Simulation summary

Cu$_{2}$CdSnSeS$_{3}$ (#8) by HSE06 => calculated band gap 0.97 eV
Mg$_{2}$SnGeP$_{4}$ (#82) by DD-r2SCANH with spin-orbit coupling => calculated band gap 2.45 eV
SrBiFeTiO$_{6}$ (#146) by HSE06 => calculated band gap 3.67 eV
kesterite ZnAg2GeS4 by an optimally tuned hybrid with spin-orbit coupling => calculated band gap 2.50 eV; vs experiment: ZnAg2GeS4 (tetragonal, I-42m): band gap = 2.5 eV
Cu$_{2}$ZnSiTeSe$_{3}$ (#8) by r2SCANh => calculated band gap 1.32 eV
Zn2PbGeAs4 (I-4) by r2SCAN => calculated band gap 0.00 eV
Ca$_{4}$Sb$_{2}$O$_{9}$ (#165) by HSE06 => calculated band gap 4.87 eV
BaBi2O4 (C2/m) by r2SCAN => calculated band gap 3.08 eV
Mn2In2O7 (Fd-3m) by r2SCAN => calculated band gap 1.35 eV
MgZnS$_{2}$ (#33) by DD-RSH-CAM with spin-orbit coupling => calculated band gap 4.88 eV
Hg$_{2}$ZnTe$_{3}$ (#9) by HSE06 => calculated band gap 0.59 eV
K2Li2Te5 (Cmcm) by r2SCAN+rVV10 => calculated band gap 0.27 eV